r²SCAN run on Tl2CuAsO4 [P21/c] finished: abs(CQ) for As = 27.9 MHz, highest-frequency As NQR line = 15.1 MHz
r2SCAN+U run on KNiAsF6 [P3, No. 143] finished: abs(CQ) for Ni = 3.55 MHz, highest-frequency Ni NQR line = 1.77 MHz, EFG Vzz (As) = -10.8 ×10²¹ V/m², ηQ(As) = 0.00, abs(CQ) for As = 81.1 MHz, highest-frequency As NQR line = 40.5 MHz
r²SCAN run on K2Ga2As2O7 [Imm2, No. 44] finished: abs(CQ) for As = 185 MHz, highest-frequency As NQR line = 92.8 MHz
r²SCAN run on Hf2MnPd intermetallic [P4/mmm, No. 123] finished: abs(CQ) for Mn = 18.6 MHz, highest-frequency Mn NQR line = 5.58 MHz, EFG Vzz (Pd) = -7.06 ×10²¹ V/m², ηQ(Pd) = 0.00, abs(CQ) for Pd = 113 MHz, highest-frequency Pd NQR line = 33.8 MHz
r²SCAN run on SrMg2Al9 intermetallic [R-3m, No. 166] finished: abs(CQ) for Mg = 0.248 MHz, highest-frequency Mg NQR line = 0.074 MHz
r2SCAN+rVV10 run on copper aluminum selenide (CuAlSe2) [P4_2/m, No. 84] finished: abs(CQ) for Al = 1.89 MHz, highest-frequency Al NQR line = 0.568 MHz, EFG Vzz (Se) = -4.40 ×10²¹ V/m², ηQ(Se) = 0.51
r²SCAN run on Sc3CuGa5 intermetallic [P-62m, No. 189] finished: abs(CQ) for Cu = 0.452 MHz, highest-frequency Cu NQR line = 0.226 MHz
r2SCAN+rVV10 run on CsGeIBr2 [P4/mmm, No. 123] finished: abs(CQ) for Ge = 12.7 MHz, highest-frequency Ge NQR line = 2.12 MHz, EFG Vzz (I) = 46.2 ×10²¹ V/m², ηQ(I) = 0.00, abs(CQ) for I = 769 MHz, highest-frequency I NQR line = 231 MHz
r²SCAN run on Sr2Ca2Ni3C5 [C2/m] finished: abs(CQ) for Ca = 3.78 MHz, highest-frequency Ca NQR line = 0.782 MHz
r²SCAN run on LaCu2As2O4Te2 [C2/m, No. 12] finished: abs(CQ) for Cu = 6.84 MHz, highest-frequency Cu NQR line = 3.88 MHz, EFG Vzz (As) = -26.3 ×10²¹ V/m², ηQ(As) = 0.63, abs(CQ) for As = 198 MHz, highest-frequency As NQR line = 105 MHz
r2SCAN+rVV10 run on Cs2Cu2TiSe4 [P42/mcm] finished: abs(CQ) for Cu = 8.46 MHz, highest-frequency Cu NQR line = 4.29 MHz, EFG Vzz (Ti) = 0.80 ×10²¹ V/m², ηQ(Ti) = 0.00, abs(CQ) for Ti = 4.76 MHz, highest-frequency Ti NQR line = 1.02 MHz
r²SCAN run on hafnium molybdenum boride Hf2MoB2 [Immm, No. 71] finished: abs(CQ) for Mo = 7.91 MHz, highest-frequency Mo NQR line = 2.14 MHz, EFG Vzz (B) = 0.36 ×10²¹ V/m², ηQ(B) = 0.60, abs(CQ) for B = 0.348 MHz, highest-frequency B NQR line = 0.184 MHz
r2SCAN+rVV10 run on K2MnSe2S [P-1, No. 2] finished: abs(CQ) for S = 8.59 MHz, highest-frequency S NQR line = 4.42 MHz
r²SCAN run on strontium bismuth osmium oxide SrBiOsO6 [P-31c, No. 163] finished: abs(CQ) for Bi = 179 MHz, highest-frequency Bi NQR line = 29.9 MHz, EFG Vzz (O) = -5.16 ×10²¹ V/m², ηQ(O) = 0.90, abs(CQ) for O = 3.19 MHz, highest-frequency O NQR line = 0.859 MHz
r²SCAN run on zinc aluminum sulfide (ZnAl2S4) [I-42m, No. 121] finished: abs(CQ) for Al = 1.24 MHz, highest-frequency Al NQR line = 0.371 MHz, EFG Vzz (S) = -8.08 ×10²¹ V/m², ηQ(S) = 0.23, abs(CQ) for S = 13.6 MHz, highest-frequency S NQR line = 6.84 MHz
r2SCAN+U run on barium nickel tantalate (Ba3NiTa2O9) [P-3m1, No. 164] finished: abs(CQ) for Ta = 217 MHz, highest-frequency Ta NQR line = 46.5 MHz